Relaxed structures from a DFT study of interstitial O near the interface of SiO2 on Si(001) (model 2)

They can include metastable forms and reference structures, such as a clean host or a free molecule. Learned potentials proposed many of the starting structures, and made any amorphous part.

A periodic cell (H6O85Si167, charge -1, net moment 1 μB), relaxed in r2SCAN:
258
Lattice="12.1738 0 0 0 12.1738 0 0.0833 -0.0539 29.9199" pbc="T T T"
H 12.112 8.167 0.049
Si 9.063 6.945 0.212
Si 7.022 10.743 0.541
Si 4.104 5.243 0.668
O 7.849 7.936 0.655
Si 0.93 0.407 0.817
O 8.587 5.568 0.917
H 3.515 1.235 1.099
Si 10.056 3.01 1.084
O 3.858 6.795 1.055
Si 11.158 7.751 1.093
O 2.039 11.42 1.138
Si 4.902 1.756 1.215
Si 0.018 4.097 1.22
Si 10.907 11.642 1.258
Si 7.312 8.84 1.941
O 2.981 9.1 1.873
Si 6.137 0.051 2.213
Si 8.728 4.59 2.229
Si 1.129 2.334 2.295
Si 4.73 3.755 2.369
Si 3.536 7.652 2.412
Si 9.913 1.153 2.474
Si 12.05 6.067 2.465
Si 10.989 9.655 2.463
Si 2.507 10.562 2.453
Si 6.732 4.276 3.529
Si 5.582 8.005 3.502
Si 7.922 0.664 3.629
Si 9.024 9.19 3.616
Si 4.342 11.5 3.615
Si 2.951 3.005 3.682
Si 1.792 6.68 3.705
Si 10.262 5.463 3.815
Si 0.631 10.223 3.828
Si 11.637 1.816 3.871
Si 6.118 6.13 4.887
Si 3.669 1.167 4.977
Si 7.299 2.483 4.981
Si 9.636 7.354 5.041
Si 4.929 9.716 5.012
Si 8.484 10.998 5.011
Si 2.386 4.842 5.05
Si 0.041 12.109 5.128
Si 10.959 3.662 5.154
Si 1.214 8.434 5.173
Si 5.479 1.84 6.348
Si 4.283 5.49 6.308
Si 1.884 0.571 6.42
Si 9.099 3.04 6.422
Si 7.848 6.71 6.395
Si 11.493 7.891 6.439
Si 3.095 9.102 6.407
Si 6.694 10.369 6.399
Si 10.325 11.545 6.402
Si 0.606 4.277 6.484
Si 6.087 0.022 7.736
Si 4.873 3.671 7.717
Si 9.727 1.202 7.757
Si 1.239 2.407 7.77
Si 8.492 4.883 7.758
Si 12.136 6.095 7.821
Si 3.672 7.278 7.751
Si 7.27 8.541 7.762
Si 10.927 9.735 7.78
Si 2.47 10.929 7.778
Si 7.91 0.594 9.11
Si 11.569 1.792 9.115
Si 3.058 3.051 9.114
Si 6.679 4.265 9.123
Si 1.826 6.726 9.126
Si 5.46 7.93 9.136
Si 9.093 9.134 9.123
Si 0.604 10.346 9.114
Si 4.283 11.586 9.12
Si 10.306 5.469 9.152
Si 3.657 1.221 10.491
Si 7.285 2.406 10.458
Si 10.929 3.611 10.468
Si 2.436 4.884 10.46
Si 6.092 6.111 10.481
Si 9.708 7.327 10.486
Si 1.21 8.55 10.506
Si 4.865 9.774 10.489
Si 8.511 10.962 10.493
Si 12.174 12.148 10.51
Si 9.104 2.974 11.823
Si 0.589 4.265 11.788
Si 4.265 5.498 11.822
Si 11.521 7.956 11.845
Si 1.84 0.58 11.865
Si 5.482 1.817 11.856
Si 7.906 6.734 11.865
Si 3.031 9.209 11.856
Si 6.686 10.383 11.853
Si 10.339 11.534 11.875
Si 1.232 2.45 13.133
Si 8.501 4.829 13.117
Si 12.094 6.088 13.117
Si 3.668 7.359 13.132
Si 9.69 1.16 13.235
Si 4.908 3.677 13.181
Si 7.336 8.606 13.227
Si 6.032 -0.012 13.259
Si 10.954 9.74 13.303
Si 2.415 10.967 13.337
Si 1.763 6.779 14.354
Si 11.586 1.823 14.466
Si 3.072 3.051 14.478
Si 10.28 5.42 14.492
Si 5.489 7.976 14.514
Si 7.845 0.545 14.635
Si 6.732 4.292 14.556
Si 9.132 9.17 14.703
Si 0.568 10.371 14.736
Si 4.255 11.556 14.725
Si 2.53 5.006 15.621
Si 11.005 3.613 15.843
Si 6.358 6.233 15.845
Si 7.38 2.477 15.909
Si 9.416 7.119 15.873
Si 12.125 0.146 16.005
Si 3.645 1.315 15.962
Si 1.123 8.398 15.952
Si 4.854 9.648 16.076
Si 8.47 10.978 16.163
O 7.878 6.686 16.454
Si 4.158 6.191 16.889
Si 0.688 4.507 16.999
Si 11.489 7.296 17.135
Si 5.522 2.009 17.236
Si 9.359 2.602 17.226
Si 3.19 8.353 17.203
Si 10.086 0.262 17.255
Si 1.77 0.896 17.333
Si 6.727 9.932 17.542
O 12.177 5.884 17.618
O 5.187 3.334 18.139
H 2.158 11.936 18.213
O 5.986 0.852 18.279
O 3.797 5.569 18.378
O 11.277 8.082 18.536
Si 1.433 2.933 18.576
O 9.156 3.341 18.71
O 3.02 8.504 18.847
Si 6.013 11.588 19.012
Si 4.179 4.168 19.079
O 9.838 10.148 19.225
Si 7.193 8.285 19.345
O 2.841 3.305 19.361
Si 10.46 11.631 19.407
O 6.232 6.95 19.485
O 8.773 7.823 19.464
Si 10.184 8.621 19.572
O 4.525 11.333 19.615
O 0.279 2.862 19.724
O 12.032 11.622 19.867
Si 8.874 3.192 20.3
O 7.057 11.672 20.259
O 4.942 4.694 20.403
Si 2.944 8.262 20.447
O 7.84 1.974 20.54
H 6.886 9.09 20.553
O 9.633 0.092 20.654
Si 5.366 6.248 20.697
O 2.315 12.126 20.784
O 1.427 7.888 20.889
Si 8.096 0.455 21.034
O 8.221 4.504 20.999
O 4.039 7.158 20.954
O 10.94 8.615 20.994
Si 3.648 11.204 20.96
O 10.247 2.859 21.091
Si 11.845 2.703 21.207
O 3.275 9.656 21.194
Si 0.741 12.051 21.167
Si 12.196 7.87 21.697
O 0.171 1.268 21.759
O 11.731 6.326 21.785
O 6.339 6.043 21.994
O 4.534 11.676 22.221
O 0.167 3.812 22.258
Si 7.343 4.807 22.343
O 0.653 10.934 22.304
H 7.917 0.31 22.481
O 6.592 3.431 22.788
Si 12.034 5.24 22.928
O 0.132 8.579 23.165
O 8.27 5.228 23.609
Si 12.227 10.151 23.563
O 4.974 1.549 23.725
O 1.171 5.749 23.702
Si 4.592 -0.015 23.755
O 10.715 10.694 23.794
O 10.842 5.243 24.004
Si 6.109 2.621 24.104
O 3.138 11.901 24.42
Si 9.449 4.762 24.621
O 5.706 11.373 24.608
O 9.547 3.145 24.722
O 7.325 1.823 24.835
O 8.202 10.614 24.754
O 6.321 8.854 24.941
O 0.973 10.442 24.872
O 3.24 5.208 25.028
O 5.62 6.318 24.961
Si 9.723 11.063 25.019
O 5.465 3.7 25.11
O 9.665 0.508 25.215
Si 1.654 5.386 25.186
Si 6.723 10.368 25.337
Si 8.834 1.885 25.437
Si 4.745 5.072 25.514
Si 2.389 10.951 25.488
O 0.98 3.96 25.609
Si 6.06 7.576 25.876
O 3.332 9.691 25.87
O 9.239 5.429 26.087
O 1.268 6.612 26.178
O 10.29 10.154 26.227
O 2.92 2.439 26.567
O 7.403 7.226 26.702
O 0.458 1.539 26.808
Si 1.383 2.895 26.772
O 4.871 7.89 26.928
O 2.145 11.727 26.881
O 8.776 2.206 27.016
O 6.669 10.523 26.966
O 4.734 5.15 27.129
H 3.63 2.644 27.186
Si 8.297 6.007 27.274
Si 3.743 8.981 27.277
O 12.019 8.493 27.488
Si 1.091 7.419 27.576
Si 11.12 9.86 27.573
Si 0.901 0.214 27.668
O 7.312 4.802 27.756
O 11.996 11.2 27.836
O 2.431 8.28 27.91
O 5.439 2.909 28.08
O 1.14 3.677 28.148
Si 5.779 4.5 28.163
O 5.509 0.285 28.251
O 4.422 10.042 28.307
Si 5.839 10.857 28.352
O 9.281 0.134 28.49
Si 8.88 1.704 28.534
O 9.159 6.586 28.52
O 0.92 6.266 28.716
O 10.002 9.772 28.765
Si 5.864 1.661 29.043
O 1.27 0.729 29.159
O 7.459 1.809 29.292
Si 1.31 4.779 29.299
O 9.883 2.637 29.389
O 5.498 5.121 29.617
Si 9.389 11.082 29.59
O 2.886 4.721 29.734

A periodic cell (H6O85Si167), relaxed in r2SCAN:
258
Lattice="12.1738 0 0 0 12.1738 0 0.0833 -0.0539 29.9199" pbc="T T T"
H 12.124 8.176 0.054
Si 9.068 6.95 0.206
Si 7.023 10.743 0.535
Si 4.107 5.245 0.663
O 7.849 7.93 0.662
Si 0.93 0.406 0.813
O 8.604 5.572 0.92
H 3.52 1.23 1.116
Si 10.057 3.008 1.086
O 3.859 6.796 1.055
Si 11.162 7.756 1.089
O 2.039 11.421 1.141
Si 4.906 1.756 1.216
Si 0.02 4.098 1.214
Si 10.906 11.643 1.259
Si 7.311 8.841 1.937
O 2.98 9.1 1.882
Si 6.141 0.05 2.209
Si 8.729 4.591 2.227
Si 1.127 2.335 2.293
Si 4.731 3.756 2.367
Si 3.535 7.65 2.41
Si 9.915 1.151 2.478
Si 12.05 6.068 2.461
Si 10.99 9.655 2.464
Si 2.507 10.564 2.453
Si 6.732 4.277 3.529
Si 5.58 8.004 3.504
Si 7.921 0.664 3.631
Si 9.025 9.191 3.617
Si 4.345 11.499 3.613
Si 2.949 3.008 3.677
Si 1.789 6.679 3.702
Si 10.266 5.462 3.817
Si 0.631 10.225 3.828
Si 11.64 1.816 3.871
Si 6.121 6.131 4.893
Si 3.668 1.168 4.973
Si 7.299 2.482 4.984
Si 2.384 4.843 5.049
Si 9.631 7.354 5.04
Si 4.928 9.717 5.015
Si 8.482 10.998 5.013
Si 0.041 12.11 5.127
Si 10.963 3.659 5.154
Si 1.215 8.433 5.169
Si 5.477 1.839 6.346
Si 4.282 5.488 6.307
Si 1.885 0.57 6.417
Si 9.101 3.04 6.421
Si 7.847 6.713 6.401
Si 11.491 7.893 6.431
Si 3.094 9.101 6.406
Si 6.693 10.368 6.401
Si 10.325 11.546 6.399
Si 0.607 4.278 6.483
Si 6.084 0.022 7.734
Si 4.873 3.669 7.714
Si 3.673 7.279 7.749
Si 9.727 1.2 7.758
Si 1.239 2.408 7.769
Si 8.49 4.882 7.759
Si 12.132 6.095 7.818
Si 7.267 8.541 7.765
Si 10.923 9.735 7.778
Si 2.471 10.929 7.777
Si 7.907 0.595 9.107
Si 11.57 1.791 9.114
Si 3.057 3.05 9.113
Si 6.678 4.264 9.122
Si 1.823 6.725 9.121
Si 5.458 7.929 9.137
Si 9.092 9.133 9.124
Si 0.603 10.344 9.112
Si 4.282 11.586 9.12
Si 10.305 5.47 9.153
Si 3.657 1.22 10.492
Si 7.284 2.406 10.459
Si 10.93 3.609 10.466
Si 2.432 4.885 10.458
Si 6.092 6.109 10.483
Si 9.706 7.327 10.485
Si 1.209 8.547 10.503
Si 4.862 9.774 10.492
Si 8.509 10.961 10.492
Si 12.174 12.147 10.507
Si 9.104 2.972 11.821
Si 0.588 4.264 11.786
Si 4.262 5.498 11.82
Si 11.52 7.953 11.841
Si 1.84 0.581 11.864
Si 5.482 1.816 11.857
Si 7.905 6.732 11.865
Si 3.028 9.209 11.858
Si 6.684 10.382 11.854
Si 10.339 11.532 11.874
Si 1.229 2.45 13.133
Si 8.499 4.828 13.116
Si 12.094 6.086 13.118
Si 3.664 7.359 13.132
Si 9.69 1.159 13.235
Si 4.905 3.674 13.176
Si 7.333 8.603 13.227
Si 6.031 -0.012 13.258
Si 10.953 9.74 13.302
Si 2.413 10.967 13.341
Si 1.76 6.781 14.355
Si 11.586 1.82 14.467
Si 3.071 3.05 14.474
Si 10.28 5.416 14.491
Si 5.485 7.979 14.515
Si 7.844 0.545 14.633
Si 6.731 4.287 14.552
Si 9.127 9.174 14.702
Si 0.564 10.371 14.739
Si 4.256 11.557 14.726
Si 2.534 5.009 15.617
Si 11.013 3.612 15.842
Si 6.358 6.229 15.842
Si 7.383 2.477 15.909
Si 9.415 7.122 15.867
Si 12.123 0.147 16.009
Si 3.644 1.316 15.962
Si 1.118 8.398 15.955
Si 4.85 9.648 16.081
Si 8.468 10.978 16.166
O 7.877 6.684 16.442
Si 4.157 6.191 16.896
Si 0.696 4.504 17.002
Si 11.488 7.293 17.141
Si 5.523 2.009 17.238
Si 9.363 2.605 17.229
Si 3.185 8.355 17.211
Si 10.087 0.26 17.259
Si 1.77 0.893 17.335
Si 6.725 9.931 17.547
O 12.177 5.88 17.611
O 5.187 3.338 18.132
H 2.158 11.926 18.205
O 5.985 0.848 18.272
O 3.787 5.562 18.376
O 11.273 8.072 18.541
Si 1.436 2.928 18.582
O 9.158 3.346 18.706
O 3.02 8.502 18.85
Si 6.01 11.589 19.017
Si 4.181 4.165 19.081
O 9.839 10.144 19.215
O 2.847 3.295 19.36
Si 7.191 8.282 19.352
Si 10.459 11.627 19.414
O 6.227 6.951 19.483
O 8.771 7.822 19.463
Si 10.182 8.62 19.577
O 4.522 11.332 19.612
O 0.279 2.863 19.722
O 12.03 11.623 19.866
Si 8.874 3.193 20.299
O 7.056 11.672 20.258
O 4.944 4.694 20.401
O 7.84 1.972 20.526
Si 2.942 8.262 20.454
H 6.883 9.091 20.556
O 9.629 0.085 20.658
Si 5.365 6.248 20.701
O 2.313 12.124 20.776
O 1.423 7.893 20.889
Si 8.093 0.457 21.035
O 8.221 4.503 20.997
O 4.036 7.155 20.954
O 10.938 8.619 20.996
Si 3.647 11.206 20.961
O 10.246 2.852 21.084
Si 11.844 2.703 21.208
O 3.279 9.656 21.195
Si 0.741 12.05 21.168
Si 12.193 7.873 21.702
O 0.173 1.269 21.757
O 11.729 6.329 21.786
O 6.342 6.044 21.993
O 4.532 11.684 22.218
O 0.163 3.814 22.255
Si 7.346 4.807 22.344
O 0.655 10.933 22.304
H 7.91 0.321 22.482
O 6.593 3.433 22.788
Si 12.035 5.243 22.928
O 0.13 8.581 23.168
O 8.275 5.229 23.606
Si 12.227 10.154 23.566
O 4.974 1.552 23.727
O 1.175 5.749 23.698
Si 4.592 -0.011 23.755
O 10.716 10.699 23.795
O 10.847 5.244 24.008
Si 6.111 2.623 24.105
O 3.138 11.903 24.42
Si 9.453 4.764 24.621
O 5.706 11.375 24.606
O 9.549 3.147 24.727
O 7.328 1.823 24.834
O 8.204 10.619 24.758
O 6.323 8.857 24.942
O 0.972 10.444 24.875
O 3.242 5.208 25.03
O 5.623 6.319 24.962
Si 9.725 11.068 25.022
O 5.471 3.702 25.114
O 9.668 0.511 25.223
Si 1.655 5.384 25.182
Si 6.723 10.372 25.334
Si 8.834 1.888 25.438
Si 4.748 5.074 25.514
Si 2.391 10.953 25.487
O 0.982 3.957 25.604
Si 6.062 7.578 25.875
O 3.333 9.693 25.87
O 9.241 5.433 26.086
O 1.266 6.605 26.179
O 10.293 10.158 26.23
O 2.919 2.432 26.564
O 7.404 7.23 26.705
O 0.457 1.539 26.81
Si 1.383 2.893 26.766
O 4.874 7.89 26.928
O 2.146 11.726 26.883
O 8.769 2.209 27.019
O 6.667 10.528 26.966
O 4.737 5.152 27.13
H 3.633 2.647 27.175
Si 8.299 6.011 27.271
Si 3.743 8.979 27.274
O 12.02 8.491 27.492
Si 1.092 7.417 27.573
Si 11.124 9.859 27.572
Si 0.902 0.214 27.666
O 7.318 4.806 27.762
O 11.999 11.198 27.848
O 2.432 8.277 27.908
O 5.445 2.911 28.083
O 1.143 3.678 28.143
Si 5.784 4.503 28.16
O 5.502 0.284 28.26
O 4.42 10.038 28.312
Si 5.832 10.856 28.347
O 9.287 0.137 28.493
Si 8.877 1.705 28.534
O 9.162 6.59 28.519
O 0.922 6.268 28.721
O 10.006 9.771 28.768
Si 5.865 1.662 29.041
O 1.271 0.732 29.161
O 7.459 1.798 29.301
Si 1.313 4.779 29.292
O 9.875 2.639 29.396
O 5.501 5.121 29.618
Si 9.392 11.082 29.585
O 2.886 4.716 29.742

A periodic cell (H6O85Si167), relaxed in r2SCAN:
258
Lattice="12.1738 0 0 0 12.1738 0 0.0833 -0.0539 29.9199" pbc="T T T"
H 12.127 8.172 0.053
Si 9.069 6.94 0.194
Si 7.025 10.745 0.532
Si 4.118 5.245 0.666
O 7.855 7.926 0.65
Si 0.938 0.402 0.82
O 8.61 5.567 0.92
H 3.534 1.228 1.115
Si 10.073 3.002 1.094
O 3.875 6.796 1.055
Si 11.166 7.744 1.084
O 2.049 11.414 1.141
Si 4.919 1.759 1.22
Si 0.038 4.089 1.214
Si 10.911 11.636 1.253
Si 7.32 8.832 1.93
O 2.993 9.089 1.884
Si 6.153 0.047 2.21
Si 8.74 4.582 2.225
Si 1.142 2.325 2.301
Si 4.743 3.754 2.372
Si 3.548 7.64 2.414
Si 9.93 1.14 2.485
Si 12.06 6.057 2.46
Si 10.997 9.644 2.458
Si 2.519 10.553 2.452
Si 6.748 4.256 3.535
Si 5.596 7.983 3.504
Si 7.938 0.643 3.636
Si 9.038 9.169 3.614
Si 4.364 11.48 3.614
Si 2.968 2.988 3.684
Si 1.804 6.658 3.701
Si 10.281 5.439 3.819
Si 0.643 10.204 3.823
Si 11.658 1.795 3.879
Si 6.137 6.108 4.898
Si 3.692 1.142 4.978
Si 7.318 2.457 4.992
Si 9.644 7.328 5.042
Si 4.95 9.694 5.016
Si 8.501 10.97 5.017
Si 2.399 4.82 5.054
Si 0.062 12.085 5.129
Si 10.979 3.636 5.162
Si 1.23 8.41 5.165
Si 4.301 5.453 6.313
Si 1.912 0.53 6.418
Si 5.502 1.799 6.357
Si 9.121 3.006 6.431
Si 7.865 6.678 6.407
Si 11.51 7.857 6.428
Si 3.114 9.064 6.403
Si 6.719 10.328 6.409
Si 10.35 11.509 6.402
Si 0.628 4.243 6.489
Si 4.895 3.628 7.721
Si 6.11 12.148 7.747
Si 9.751 1.158 7.763
Si 1.269 2.364 7.767
Si 8.507 4.846 7.768
Si 12.155 6.063 7.819
Si 3.694 7.245 7.753
Si 7.295 8.501 7.781
Si 10.949 9.692 7.78
Si 2.495 10.884 7.78
Si 7.94 0.534 9.12
Si 11.607 1.733 9.11
Si 3.084 2.997 9.119
Si 6.7 4.214 9.135
Si 1.847 6.682 9.127
Si 5.481 7.882 9.146
Si 9.131 9.084 9.139
Si 0.632 10.282 9.117
Si 4.308 11.521 9.13
Si 10.329 5.431 9.152
Si 10.97 3.562 10.438
Si 3.675 1.151 10.491
Si 7.306 2.343 10.462
Si 2.466 4.838 10.456
Si 6.118 6.065 10.493
Si 9.757 7.282 10.507
Si 1.246 8.495 10.527
Si 4.886 9.712 10.52
Si 8.54 10.898 10.518
Si 12.189 12.076 10.505
Si 9.158 2.905 11.783
Si 0.619 4.214 11.771
Si 4.289 5.446 11.832
Si 1.856 0.485 11.855
Si 5.5 1.727 11.856
Si 7.94 6.695 11.862
Si 11.576 7.892 11.887
Si 3.065 9.128 11.903
Si 6.713 10.313 11.881
Si 10.374 11.457 11.904
Si 8.582 4.773 13.044
Si 1.219 2.363 13.073
Si 4.923 3.594 13.147
Si 9.706 1.104 13.229
Si 12.193 6.022 13.157
Si 3.714 7.281 13.2
Si 7.369 8.542 13.268
Si 6.034 12.079 13.29
Si 10.995 9.672 13.363
Si 2.428 10.89 13.371
Si 3.057 2.919 14.391
Si 6.817 4.203 14.433
Si 11.606 1.75 14.451
Si 10.333 5.376 14.456
Si 1.853 6.661 14.474
Si 7.853 0.511 14.632
Si 5.55 7.881 14.584
Si 9.15 9.129 14.755
Si 0.62 10.271 14.817
Si 4.261 11.435 14.776
Si 2.585 4.79 15.659
Si 11.016 3.56 15.795
Si 6.481 6.081 15.776
Si 3.636 1.251 15.93
Si 7.386 2.457 15.888
Si 9.475 7.049 15.876
Si 12.153 0.101 16.02
Si 1.175 8.271 16.081
Si 4.858 9.506 16.161
Si 8.479 10.987 16.182
O 7.962 6.548 16.437
Si 4.534 5.305 16.918
Si 0.684 4.381 16.993
Si 5.406 2.271 17.135
Si 10.099 0.294 17.236
Si 9.363 2.617 17.204
Si 11.496 7.185 17.214
Si 1.794 0.852 17.356
Si 3.226 8.176 17.427
O 4.958 3.813 17.626
O 12.22 5.771 17.616
Si 6.657 10.148 17.58
O 3.855 6.653 17.653
H 2.174 11.859 18.194
O 5.746 1.276 18.404
Si 1.391 2.873 18.607
O 9.181 3.383 18.676
O 11.187 7.818 18.673
O 2.959 8.69 18.951
O 10.069 10.152 19.035
Si 5.865 11.912 18.959
O 2.717 3.426 19.385
Si 7.118 8.548 19.446
Si 10.497 11.674 19.374
O 6.161 7.211 19.52
O 8.681 8.044 19.558
Si 10.18 8.654 19.595
O 4.416 11.543 19.596
O 0.2 2.751 19.716
O 12.039 11.763 19.903
O 4.562 5.108 20.032
O 6.957 11.84 20.16
Si 8.864 3.262 20.266
Si 4.086 3.542 20.297
O 7.859 2.03 20.5
O 9.561 0.024 20.597
Si 5.245 6.442 20.641
Si 2.89 8.472 20.558
H 6.808 9.321 20.671
O 2.27 0.184 20.869
O 8.151 4.562 20.926
Si 8.058 0.503 20.981
O 1.387 8.05 20.973
O 10.899 8.747 21.035
Si 3.601 11.423 20.983
O 10.205 2.956 21.113
O 4.019 7.422 21.074
Si 0.7 0.001 21.238
Si 11.797 2.756 21.221
O 3.188 9.893 21.247
Si 12.143 7.99 21.749
O 11.697 6.442 21.792
O 0.065 1.345 21.878
O 6.191 5.986 21.899
O 0.178 3.927 22.168
O 4.553 11.85 22.209
Si 7.281 4.838 22.283
O 0.643 11.004 22.323
H 7.871 0.334 22.424
O 6.588 3.445 22.772
Si 12.01 5.32 22.898
O 0.068 8.667 23.228
O 8.224 5.298 23.529
Si 12.2 10.247 23.593
O 1.139 5.804 23.702
Si 4.578 0.069 23.771
O 4.925 1.637 23.812
O 10.694 10.808 23.797
O 10.8 5.273 23.95
Si 6.101 2.68 24.119
O 3.122 11.934 24.408
Si 9.393 4.827 24.561
O 5.691 11.431 24.602
O 9.483 3.213 24.7
O 8.189 10.685 24.77
O 7.301 1.86 24.853
O 6.308 8.915 24.942
O 0.944 10.528 24.904
O 3.227 5.237 25.005
O 5.592 6.393 24.965
Si 9.707 11.138 25.034
O 5.507 3.797 25.111
O 9.652 0.578 25.244
Si 1.639 5.416 25.174
Si 6.706 10.43 25.336
Si 8.81 1.95 25.445
Si 4.73 5.137 25.512
Si 2.381 11.004 25.495
O 0.964 3.987 25.589
Si 6.042 7.643 25.884
O 3.307 9.732 25.875
O 9.186 5.508 26.022
O 1.266 6.63 26.186
O 10.293 10.207 26.221
O 2.919 2.484 26.516
Si 1.381 2.923 26.748
O 7.379 7.291 26.721
O 0.455 1.569 26.817
O 4.856 7.945 26.939
O 2.163 11.781 26.894
O 8.774 2.27 27.027
O 6.646 10.567 26.968
O 4.705 5.191 27.13
H 3.622 2.636 27.157
Si 8.272 6.052 27.245
Si 3.719 9.025 27.284
O 12.007 8.511 27.484
Si 1.084 7.441 27.579
Si 11.123 9.887 27.56
Si 0.903 0.244 27.673
O 7.292 4.841 27.72
O 12.009 11.219 27.843
O 2.414 8.315 27.918
O 5.432 2.934 28.07
O 1.161 3.707 28.129
Si 5.766 4.529 28.141
O 5.501 0.316 28.267
O 4.396 10.086 28.319
Si 5.819 10.888 28.353
O 9.272 0.162 28.487
Si 8.878 1.734 28.533
O 9.153 6.585 28.504
O 0.928 6.286 28.725
O 10.001 9.795 28.752
Si 5.866 1.697 29.04
O 1.27 0.75 29.172
O 7.46 1.843 29.295
Si 1.322 4.794 29.291
O 9.892 2.643 29.403
O 5.506 5.126 29.612
Si 9.387 11.101 29.575
O 2.892 4.723 29.749
